{"formula": "Si(110) with a monolayer of H (one on each outermost Si atom)", "case": "etch step (*Si)(*SiH)2Si(OH) + H2O(g) + H2O(g) → (*Si)(*SiH)Si(OH)2 + *SiH2 + H2O(g) (H2O breaking the Si-Si chain bond, with a second H2O as the proton's relay), in-plane cell area of 1.25 nm²", "xc": "HSE06-D3(BJ)//r2SCAN+rVV10", "remark": "not checked against measurements", "co-adsorption energy of both molecules before reaction (negative if bound) [eV]": -0.80, "reaction energy (from the separated reactants to the separated products) [eV]": 0.23, "reaction energy (from the separated reactants to the adsorbed products, before desorption) [eV]": 0.03, "desorption energy of the gaseous product [eV]": 0.20}
{"formula": "α-quartz SiO2(0001) with 9.7 Q2 silanols (OH groups) per nm²", "case": "etch step (*O)2SiF2 + HF(g) + H2O(g) → (*O)SiF3 + *OH + H2O(g) (HF breaking the Si-O back bond, with H2O as the proton's relay), cell area 1.44 nm²", "xc": "rev-vdW-DF2//r2SCAN+rVV10", "remark": "not checked against measurements", "co-adsorption energy of both molecules before reaction (negative if bound) [eV]": -1.30, "reaction energy (from the separated reactants to the separated products) [eV]": 0.07, "reaction energy (from the separated reactants to the separated products, at the best site found) [eV]": -0.29, "reaction energy (from the separated reactants to the adsorbed products, before desorption) [eV]": -0.52}
{"formula": "NH2/NH-terminated β-Si3N4(0001) (6.0 NH2/nm², 6.0 NH/nm²)", "case": "etch step (*N)2(*NH)Ti(NH2) + HF(g) + H2O(g) → (*N)2(*NH)TiF + H2O(g) + NH3(g) (HF replacing NH2, with H2O as the proton's relay; Ti in place of the reacting Si atom), in-plane cell area of 1.50 nm²", "xc": "HSE06-D3(BJ)//r2SCAN+rVV10 with a ωB97M-V cluster correction", "remark": "not checked against measurements", "co-adsorption energy of both molecules before reaction (negative if bound) [eV]": -1.18, "reaction energy (from the separated reactants to the separated products) [eV]": -1.27, "reaction energy (from the separated reactants to the adsorbed products, before desorption) [eV]": -2.00, "desorption energy of both gaseous products [eV]": 0.73}
{"formula": "Ge(111) with a monolayer of H (one on each outermost Ge atom)", "case": "etch step (*Ge)3GeF + HF(g) + HF(g) → (*Ge)2GeF2 + *GeH + HF(g) (HF breaking the Ge-Ge back bond, with a second HF as the proton's relay), in-plane cell area of 1.25 nm²", "xc": "r2SCAN+rVV10", "remark": "not checked against measurements", "co-adsorption energy of both molecules before reaction (negative if bound) [eV]": -0.94, "reaction energy (from the separated reactants to the separated products) [eV]": 0.24, "reaction energy (from the separated reactants to the adsorbed products, before desorption) [eV]": -0.18, "desorption energy of the gaseous product [eV]": 0.42}
{"formula": "GaN(10-10) passivated with a single OH on every outermost Ga and a single H on every outermost N", "case": "etch step *Ga + *OH + HF(g) + H2O(g) → *Ga-F + H2O(g) + H2O(g) (HF turning OH into H2O, with H2O as the proton's relay), in-plane cell area of 0.99 nm²", "xc": "rev-vdW-DF2//r2SCAN+rVV10", "remark": "not checked against measurements", "co-adsorption energy of both molecules before reaction (negative if bound) [eV]": -1.24, "reaction energy (from the separated reactants to the separated products) [eV]": -0.23, "reaction energy (from the separated reactants to the separated products, at the best site found) [eV]": -0.23, "reaction energy (from the separated reactants to the adsorbed products, before desorption) [eV]": -1.21, "desorption energy of both gaseous products [eV]": 0.99}
{"formula": "Si0.5Ge0.5(100)-(2×1) with its dimer atoms each bearing one H", "case": "etch step (*Ge)(*Si)SiF2 + HF(g) + H2O(g) → (*Si)SiF3 + *GeH + H2O(g) (HF breaking the Si-Ge back bond, with H2O as the proton's relay; once the site has reacted with 1 HF), initial coordination shell of one Si at the site: 2 F at 1.60 and 1.60 Å, 1 Si at 2.35 Å, 1 Ge at 2.38 Å, supercell area 1.22 nm²", "xc": "ωB97M-V//r2SCAN+rVV10 with a CCSD(T) cluster correction", "remark": "not checked against measurements; one random arrangement of the alloy", "co-adsorption energy of both molecules before reaction (negative if bound) [eV]": -0.71, "reaction energy (from the separated reactants to the separated products) [eV]": -1.09, "reaction energy (from the separated reactants to the adsorbed products, before desorption) [eV]": -1.12, "desorption energy of the gaseous product [eV]": 0.03}
{"formula": "chlorinated α-Al2O3(0001), with 5.1 terminal Cl and 5.1 bridging OH per nm²", "case": "etch step *AlCl + *O + HF(g) + HF(g) → *AlCl-F + *O-H + HF(g) (HF splitting its H-F bond over AlCl and O, with a second HF as the proton's relay), 1.37 nm² cell", "xc": "rev-vdW-DF2//r2SCAN+rVV10", "remark": "not checked against measurements", "co-adsorption energy of both molecules before reaction (negative if bound) [eV]": -0.81, "reaction energy (from the separated reactants to the separated products) [eV]": -0.54, "reaction energy (from the separated reactants to the separated products, at the best site found) [eV]": -0.66, "reaction energy (from the separated reactants to the adsorbed products, before desorption) [eV]": -1.01, "desorption energy of the gaseous product [eV]": 0.47}
{"formula": "amorphous InGaZnO4 surface with an OH density of 6.9 nm⁻²", "case": "etch step *In + *OH + HF(g) + HF(g) → *In-F + HF(g) + H2O(g) (HF turning OH into H2O, with a second HF as the proton's relay, with its F going to In), cell area 1.16 nm²", "xc": "HSE06-D3(BJ)//r2SCAN+rVV10", "remark": "not checked against measurements; one patch of a glass that a learned potential made; the surface is metastable, as it has a lower form", "co-adsorption energy of both molecules before reaction (negative if bound) [eV]": -1.54, "reaction energy (from the separated reactants to the separated products) [eV]": -0.45, "reaction energy (from the separated reactants to the adsorbed products, before desorption) [eV]": -1.75, "desorption energy of both gaseous products [eV]": 1.30}